Within optB88-vdW on rev-vdW-DF2 geometries, an ordered monolayer of the carboxylic acid C19H38O2 (R-COOH → RCOO* + ½ H2, R = octadecyl) on clean Pt(111) single-crystal surface (4.28 molecules/nm², 2 per cell) (remark: not checked against measurements) is found to have a SAM formation energy per molecule vs the unfunctionalized surface and gas-phase precursor (negative if exothermic) of -2.40 eV.
the reaction Ir(cyclo[CCH₂CH₂CHCHCH₂CH₂CH])(EtCp)* → Ir(EtCp)* + cyclo[CCH₂CH₂CHCHCH₂CH₂CH]* on Ir(100) was studied in harmonic transition-state theory on optB88-vdW//rev-vdW-DF2 (remark: the same calculation in rev-vdW-DF2 missed its lab check on barriers; the saddle has no imaginary mode on a rigid slab; the barrier may be too low, as DFT didn't follow the whole path), where its log₁₀(k_−1/s⁻¹), reverse step, per site with θ = 1 for each reacting adsorbate, T = 300 °C equals 0.7.
an interfacial N dangling bond backed by two Si and one Ga, with H added, in Si₃N₄ on the polar faces of Al₀.₂₅Ga₀.₇₅N (1.1 Å on the a-Si₃N₄ side of interface 1, Al₀.₂₅Ga₀.₇₅N(0001) metal face) was studied in HISS (remark: one site in one model; a lower structure may be missing; not checked against measurements), where its passivation energy ΔE_pass w.r.t. molecular H₂ at E_F − E_VBM = E_g/2 in Al₀.₂₅Ga₀.₇₅N (< 0 if exothermic) equals -1.90 eV.
An O atom (bonded to 3 In and 1 Ga; 3.85 Å from the defect) at an O vacancy holding two H (charge +2; as one H on metal and a hydroxyl; the missing O was bonded to 3 In; nearest metals In at 2.1 Å, In at 2.1 Å, In at 2.2 Å, In at 3.0 Å and In at 3.5 Å) in amorphous phase of In-Ga-Zn-O with 4:1:1 cation stoichiometry was studied in r2SCAN (remark: not checked against measurements; a learned potential made the glass; the structure isn't a minimum in HSE06; without the cell's charged background, about 0.2 eV higher per unit of positive charge; with the core hole its sign may differ), where its initial-state oxygen 1s core-electron binding energy minus its mean value in the film without defects equals 0.56 eV and its defect-induced initial-state shift in the O 1s binding energy of the same atom equals 0.17 eV.
Within PBEsol, Pd adatom/4H-SiC(0001):H (one H on each outermost Si) (remark: the same calculation in r2SCAN+rVV10 missed its lab check on barriers) is found to have an E_d (hopping, easiest direction) of 0.121 eV.
An O atom (in C7H9MgO3; bonded to C and O; one of 2 alike) of the adsorbed product of the step O-Mg(EtCp)* + O3 → O-Mg(EtCpO3)* (earlier: Mg(EtCp)2 binds at O-H and loses EtCp as EtCpH) on SiO₂(101) (α-cristobalite, single SiOH: 4.9 nm⁻²) (adsorbate coverage of 0.61 per nm²) was studied in r2SCAN+rVV10 (remark: the product may have lower forms), where its d_O-C equals 1.44 Å, its internuclear distance of the oxygen-oxygen bond equals 1.45 Å and its Δz above the uppermost heavy atom of the adsorbate-free surface equals 3.3 Å.
Within LAK on r2SCAN geometries, an O atom (bonded to 3 Ga; 3.16 Å from the defect) at an O vacancy (charge +2; the missing O was bonded to 1 In and 2 Ga; nearest metals In at 2.0 Å, Ga at 2.3 Å, Ga at 2.5 Å, Ga at 3.5 Å and Ga at 3.7 Å) in amorphous In-Ga-Zn oxide (In:Ga:Zn = 2:3:1) (remark: such values missed their lab check; a learned potential made the glass; includes a lasting rearrangement of the glass) is found to have a ¹⁷O quadrupolar coupling constant C_Q of 4.99 MHz.
A surface O atom (bonded to H and 2 Zr; 0.1 Å below the adsorbate-free surface's top heavy atom) beside reacted MeOH (split into CH3O (on Zr) and H (on O)) on bare monoclinic ZrO2(001) (coverage 0.93 per nm²) was studied in r2SCAN+rVV10 (remark: the surface is metastable, as it has a lower form; other products may be lower), where its d_O-H equals 0.97 Å, its distance from O to its nearest bonded Zr neighbour equals 2.16 Å and its longest O–Zr bond length equals 2.44 Å.
the reaction Mo(C6H6)2* → Mo(C6H6)* + C6H6* on Mo(110) precovered with 11.4 O per nm² (1.75 nm² cell) was studied in harmonic transition-state theory on optB88-vdW//rev-vdW-DF2 (remark: the same calculation in rev-vdW-DF2 missed its lab check on clean surfaces' barriers; the layer has a lower arrangement that the search missed; the path may rise further; only an estimate, as no saddle converged), where its log10 of the reactive uptake coefficient at 300 °C, excluding site blocking by the layer equals 0.0.
Within binary-encounter-Bethe (BEB) theory on G0W0 levels//ωB97X-D3(BJ), gaseous MoO2ClBr (name: bromochlorodioxomolybdenum) (remark: not checked against measurements) is found to have a total ionization cross section at an incident electron energy of 100 eV of 13.8 Å², a total ionization cross section at an incident electron energy of 200 eV of 11.2 Å², a total ionization cross section at an incident electron energy of 500 eV of 6.71 Å² and a total ionization cross section at an incident electron energy of 1000 eV of 4.10 Å².
Within ωB97X-D3(BJ), the transition state of the gas-phase protolysis SiH(CH3)2(N(CH3)2) + H2 → SiH2(CH3)(N(CH3)2) + CH4 (reaction path with spin multiplicity 1) is found to have an unsigned imaginary frequency ν_i of 1480 1/cm, a Si–H bond length (additional bond between the reactants) of 1.65 Å, a Mayer bond index of the additional Si–H bond joining the two reactants of 0.29 and a sum of Hirshfeld charges on the atoms of the first reactant of 0.02 e.
Within PBEsol, column-ordered wurtzite AlN with dopants occupying complete c-axis columns (Mg on 25% and Hf on 25% of all cation sites) (homogeneous ferroelectric switching via the layered hexagonal (h-BN-like) state, Al₂₄Mg₁₂Hf₁₂N₄₈ supercell, zero external stress) (remark: the same calculation in r2SCAN+rVV10 missed its lab check; real films switch at far lower fields) is found to have an intrinsic E_c from the steepest slope of the path (forward) of 6.6 MV/cm and a theoretical intrinsic coercivity from the steepest slope of the polarization-reversal path, backward of 6.7 MV/cm.
Within r2SCAN, an In atom (bonded to 5 O; to 6 O without the defect; 2.35 Å from the defect) at an O vacancy (charge +2; the missing O was bonded to 4 In; nearest metals In at 2.3 Å, In at 2.4 Å, In at 2.5 Å, In at 2.6 Å and Ga at 3.5 Å) in amorphous phase of In-Ga-Zn-O with 3:1:2 cation stoichiometry (remark: not checked against measurements; a learned potential made the glass; without the cell's charged background, about 0.2 eV higher per unit of positive charge; with the core hole its sign may differ) is found to have an initial-state indium 1s core-electron binding energy minus its mean value in the film without defects of 0.48 eV and a defect-induced initial-state shift in the In 1s binding energy of the same atom of 0.49 eV.
Within HSE06, N on the O site next to N on the O site (NO–NO) in zircon-type ZrSiO₄ (charge +1, spin 1/2, about C1 symmetry, nucleus: Zr with 7 O at 2.10 to 2.29 Å and 1 N at 2.43 Å, 3.3 Å from the atom with the most spin) (remark: a lower, rearranged state exists; the isotropic part is numerically unsure by about 3 MHz; the isotropic part lacks core polarization) is found to have a smallest-magnitude principal value of the ⁹¹Zr hyperfine tensor of -22.6 MHz, an intermediate-magnitude principal value of the ⁹¹Zr hyperfine tensor of -23.2 MHz and a zirconium-91 principal hyperfine coupling (largest in magnitude) of -39.8 MHz.
An O atom (bonded to 1 In and 2 Ga; 3.20 Å from the defect) at interstitial H (charge +1; as a hydroxyl; nearest metals Ga at 2.4 Å, Ga at 2.5 Å, Ga at 2.9 Å, In at 3.0 Å and Ga at 3.1 Å) in amorphous In-Ga oxide (In:Ga = 1:5) was studied in r2SCAN (remark: not checked against measurements; a learned potential made the glass; includes a lasting rearrangement of the glass; without the cell's charged background, about 0.2 eV higher per unit of positive charge; with the core hole its sign may differ), where its initial-state oxygen 1s core-electron binding energy minus its mean value in the film without defects equals -0.16 eV and its defect-induced initial-state shift in the O 1s binding energy of the same atom equals 0.06 eV.
An O atom (bonded to C; O-C 1.13 Å) of intact adsorbed Mo(CO)6 on bare β-Ga2O3(010) (coverage 0.73 per nm²) was studied in r2SCAN+rVV10 (remark: the surface is metastable, as it has a lower form), where its Δz above the uppermost heavy atom of the adsorbate-free surface equals 4.6 Å.
subsurface C interstitial at the Al-terminated Al₃Ti(110) surface (C: 1.4 at./nm², strongest-binding site 2.15–5 Å deep) was studied in r2SCAN+rVV10 on rescaled rev-vdW-DF2 geometries (remark: the same calculation in rev-vdW-DF2 missed its lab check on pure metals), where its absorption energy (C referenced to gas-phase CH₄ − 2 H₂, negative = exothermic) equals 1.59 eV and its energy relative to the C adatom equals -0.80 eV.
a 5-atom Pt cluster on the β-Si₃N₄(101̄0) surface terminated by 4.5 NH₂ and 4.5 NH per nm² (best structure from the search, no reaction with the substrate) was studied in PBEsol (remark: the same calculation in r2SCAN+rVV10 missed its lab check; may include a change of the surface itself; a lower flat form between the capping groups may have been missed; the program warned about an electronic state; the flat form isn't level), where its E_b/n relative to isolated gas-phase atoms (positive = bound) equals 4.53 eV.
gaseous TiH(NHMe)3 (name: hydridotris(methylamido)titanium) was studied in binary-encounter-Bethe (BEB) theory on G0W0 levels//ωB97X-D3(BJ) (remark: not checked against measurements), where its total ionization cross section at an incident electron energy of 70 eV equals 22.2 Å², its total ionization cross section at an incident electron energy of 100 eV equals 21.6 Å², its total ionization cross section at an incident electron energy of 200 eV equals 17.2 Å², its total ionization cross section at an incident electron energy of 500 eV equals 10.1 Å² and its total ionization cross section at an incident electron energy of 1000 eV equals 6.15 Å².
Within RPBE on rescaled r2SCAN geometries, an extra F atom in amorphous TaN (mean over cells, most stable site half filled in equilibrium with ideal F2 gas) (remark: not checked against measurements; a most stable site has a host atom moved to another place, and a lower one may have been missed; a learned potential made the glass) is found to have a log10 of the gas pressure in bar at 25 °C of -107.7, a log10 of the gas pressure in bar at 100 °C of -84.3 and a log10 of the gas pressure in bar at 400 °C of -43.1.
Within r2SCAN with a full core hole, an O atom (neighbours Ga at 1.85 Å (which has 4 O), Ga at 1.95 Å (4 O), Ga at 1.97 Å (4 O); 2.09 Å from the defect) at an O vacancy (charge +2; the missing O was bonded to 2 Ga and 1 Zn; nearest metals Ga at 1.9 Å, Zn at 2.3 Å, Ga at 2.6 Å, Zn at 3.2 Å and Zn at 3.2 Å) in amorphous phase of In-Ga-Zn-O with 1:2:1 cation stoichiometry (remark: such values missed their lab check; a learned potential made the glass) is found to have an O K-edge absorption onset shift relative to the same atom without the defect of -0.67 eV and an E_centroid(with defect) − E_centroid(without defect) for the same atom's O K-edge absorption of -0.22 eV.
N on S's site next to Re on Mo's site in 2H-MoS2 (P63/mmc) (2H polytype, at the measured lattice, charge 0, Cs symmetry, local vibrational mode: the highest of 4) was studied in PBEsol, where its harmonic wavenumber equals 579 1/cm.
Within r2SCAN-D4//ωB97X-D3(BJ), the gas-phase oxidative addition Rh(hfac)(CO)₂ + SiH₂Cl₂ -> Rh(SiH₂Cl)(hfac)Cl(CO)₂ (hfac = hexafluoroacetylacetonate) (hfac: hexafluoroacetylacetonate) (remark: the same calculation in ωB97M-V missed its lab check on transition metals' reaction enthalpies; a species has a lower, rearranged form) is found to have an enthalpy change of the reaction at 298 K of 33.6 kJ mol⁻¹.
An O atom (bonded to 1 In, 1 Ga and 1 Zn; 3.46 Å from the defect) at interstitial H (charge -1; as a hydroxyl; nearest metals Zn at 2.3 Å, Zn at 2.3 Å, Zn at 2.6 Å, Zn at 2.7 Å and In at 2.8 Å) in amorphous phase of In-Ga-Zn-O with 1:3:6 cation stoichiometry was studied in r2SCAN (remark: such values missed their lab check; a learned potential made the glass; metals trap two of the electrons, and in HSE06 such forms are almost never as stable as charge +1), where its ¹⁷O quadrupolar coupling constant C_Q equals 4.65 MHz and its asymmetry η_Q of the quadrupole coupling tensor equals 0.30.